Computed values

compound  case  functional  remark  relative energy with respect to the bulk rutile phase (P42/mnm) [meV per cation]  energy of the bulk counterpart above bulk rutile (P42/mnm) [meV per cation]
free-standing brookite TiO2(100) slab with 6 cation layers  Miller indices based on a 9.2 × 5.4 × 5.1 Å unit cell, relaxed in-plane lattice constants, areas taken before relaxation, unpassivated  LDA on r2SCAN+rVV10 geometries  not checked against measurements; these methods wrongly put other TiO2 phases below rutile  316.1  -31.7